CsCuZnTe2 in Cmme | r2SCAN+rVV10 | valence-band separation Ev1 − Ev2 0.05 eV
C11H10O2 in P-1 | r2SCAN+rVV10 | valence-band separation Ev1 − Ev2 0.25 eV
La5AgTi2O7S5 in Pnma | r²SCAN | valence-band separation Ev1 − Ev2 0.00 eV
BaS3O9 in P2_1 | r²SCAN | valence-band separation Ev1 − Ev2 0.00 eV
γ′-GaSe in R-3m | r2SCAN+rVV10 | valence-band separation Ev1 − Ev2 1.30 eV
TlP3O9 in Cc | r²SCAN | valence-band separation Ev1 − Ev2 0.00 eV
Ru2AsP3 in Pm | r²SCAN | valence-band separation Ev1 − Ev2 0.21 eV
K2Ti2S5 in C2/c | r²SCAN | valence-band separation Ev1 − Ev2 0.00 eV
CsTl3(SeO3)2 in P-3 | r²SCAN | valence-band separation Ev1 − Ev2 0.73 eV
Ca3Ga2As4 in Pnnm | r²SCAN | valence-band separation Ev1 − Ev2 0.02 eV
Rb2AcNpO6 in Fm-3m | r²SCAN | valence-band separation Ev1 − Ev2 0.00 eV
Li6CrF12 in R-3 | r²SCAN | valence-band separation Ev1 − Ev2 0.00 eV